crystal	symmetry	theory	remark	mixing energy relative to Rb2NaAs and Cs2NaAs in the P63/mmc structure [meV atom⁻¹]
ordered Cs0.5Rb1.5NaAs	P3m1	r²SCAN+D3(BJ)	doubtful: it includes the strain energy of another functional's geometry	3.166
cesium rubidium sodium arsenide (CsRbNaAs)	P6_3mc	WC	doubtful: it includes the strain energy of another functional's geometry	5.500